Compound, Space group, Method, Result
ordered Cs0.5Na0.5AgI2, I222, r²SCAN+rVV10, mean Bader charge (Cs) 0.81 e; mean Bader charge (Na) 0.86 e; mean Bader charge (Ag) 0.29 e; mean Bader charge (I) -0.56 e
Rb4Np3PuSe8, R-3m, r²SCAN+rVV10, mean Bader charge (Rb) 0.79 e; mean Bader charge (Np) 1.80 e; mean Bader charge (Pu) 1.73 e; mean Bader charge (Se) -1.29 e
Sc2HfFe, Pnma, r2SCAN, mean Bader charge (Sc) 1.27 e; mean Bader charge (Hf) -0.01 e; mean Bader charge (Fe) -2.52 e
Rb2MnTiS4, Fddd, r²SCAN+rVV10, mean Bader charge (Rb) 0.84 e; mean Bader charge (Mn) 1.13 e; mean Bader charge (Ti) 1.76 e; mean Bader charge (S) -1.14 e
Pd9AuIn2, P4/mmm, r2SCAN, mean Bader charge (Pd) -0.17 e; mean Bader charge (Au) -0.16 e; mean Bader charge (In) 0.86 e
La3IrSn3Ge2, P-62m, r2SCAN, mean Bader charge (La) 1.42 e; mean Bader charge (Ir) -1.40 e; mean Bader charge (Sn) -0.16 e; mean Bader charge (Ge) -1.19 e
La3YMg4, P4/mmm, r2SCAN, mean Bader charge (La) 0.62 e; mean Bader charge (Y) 0.94 e; mean Bader charge (Mg) -0.70 e
V4Ru3Ir, Pmmm, r2SCAN, mean Bader charge (V) 1.16 e; mean Bader charge (Ru) -1.05 e; mean Bader charge (Ir) -1.48 e
Fr2AuOH, P21/m, r²SCAN+rVV10, mean Bader charge (Fr) 0.82 e; mean Bader charge (Au) -0.79 e; mean Bader charge (O) -1.34 e; mean Bader charge (H) 0.49 e
Ta10Nb3, P-1, r2SCAN, mean Bader charge (Ta) -0.03 e; mean Bader charge (Nb) 0.09 e
NiPd3Ge4, Pm, r2SCAN, mean Bader charge (Ni) -0.10 e; mean Bader charge (Pd) -0.38 e; mean Bader charge (Ge) 0.31 e
C18H13ClN2O, P-1, r²SCAN+rVV10, mean Bader charge (C) 0.14 e; mean Bader charge (H) 0.12 e; mean Bader charge (O) -1.16 e; mean Bader charge (N) -1.32 e; mean Bader charge (Cl) -0.26 e
Sc5Sb3, Pnma, r2SCAN, mean Bader charge (Sc) 1.28 e; mean Bader charge (Sb) -2.05 e
Ca2AgSn3, Cm, r2SCAN, mean Bader charge (Ca) 1.37 e; mean Bader charge (Ag) -0.66 e; mean Bader charge (Sn) -0.69 e
Cs4PaO5, P-1, r2SCAN, mean Bader charge (Cs) 0.82 e; mean Bader charge (Pa) 2.87 e; mean Bader charge (O) -1.23 e
tetrasodium orthosilicate, P-1, r2SCAN, mean Bader charge (Na) 0.86 e; mean Bader charge (Si) 3.28 e; mean Bader charge (O) -1.68 e